{"formula": "Cs2F6MoZn", "sg": "Fm-3m", "xc": "RPBE+U", "net magnetic moment [μB/atom]": 0.20}